First-principles data

Within PBE, Au3Bi (space group Pmmn) is found to have an a-axis lattice constant of 4.672 Å, a b of 5.997 Å, a cell parameter along the c axis of 6.151 Å, a density of 15.41 g cm⁻³, a mean distance to the closest neighbouring atom of 2.937 Å and a minimum interatomic distance of 2.886 Å.